DFT results

Calculations on Zr2TiN (Immm) with DFT (r2SCAN) yield a bulk modulus K of 148 GPa. With r2SCAN+rVV10, against HSE06's band edges, we obtain for a substitutional antimony impurity at the tellurium site (SbTe) in CdBeTe₂ (I4̄2d, tetragonal) a dopant acceptor ionisation energy from the valence-band edge of 0.65 eV and a deepest defect energy level (above the VBM or below the CBM, whichever is closer) of 0.65 eV. With DFT (r2SCAN), we obtain for a neutral missing lead atom (VPb) in RbPb₂BiSe₄ (R3̄m, rhombohedral) (Pb-rich regime) a formation enthalpy of 3.03 eV. With DFT (r2SCAN), we obtain for the (0001) surface of ScPdB3 (P-6m2) (remark: on the first side of (0001), next to Pd) an activation barrier E_a for dissociative adsorption of H₂O(g) calculated with the r2SCAN functional of 0.34 eV, a dissociation barrier of adsorbed H₂O (r2SCAN) of 0.77 eV, an E_TS(H₂O dissociation, r²SCAN) of 0.34 eV and a r2SCAN energy of H₂O fragments coadsorbed on neighboring sites of -0.48 eV. With DFT (r2SCAN), we obtain for a neutral missing copper atom (VCu) in Cu₃Se₂S (Cmcm, orthorhombic) a total magnetic moment change ΔM upon vacancy formation of 0.00 μB. Calculations on CaHfN₂ (I4₁/amd, tetragonal) with DFT (r2SCAN) yield an average volume per atom of 12.8 Å^3/atom. With DFT (r2SCAN), we obtain for Sr₂[B(OH)₄](PO₄) (I4̄, tetragonal) a mass density of 3.50 g/cm3, a ΔE vs. competing phases of -4 meV atom⁻¹ and an E_coh of 5.14 eV/atom. With DFT (r2SCAN), we obtain for a (111)-oriented surface of Pd₂GeSi (Pmc2₁, orthorhombic) a surface energy γ of 1.17 J m-2. Calculations on TiW7 (P4/mmm) with DFT (r2SCAN) yield an elastic shear modulus of 134 GPa and a Young's modulus of 348 GPa. Calculations on Nb7Ir22Zn7 (C2/m) with DFT (r2SCAN) yield a mass density of 16.78 g/cm3, a ΔE vs. competing phases of 60 meV atom⁻¹, an E_coh of 6.41 eV/atom and a total density of states (TDOS) at E_F of 0.36 per eV per atom. Calculations on Ag₃InF₆ (R3, rhombohedral) with hybrid DFT (HSE06) yield a calculated E_g^dir of 2.63 eV. With DFT (r2SCAN), we obtain for Nb₂FeNiSi₂ (Pmc2₁, orthorhombic) an elastic shear modulus of 109 GPa and a Young's modulus of 275 GPa.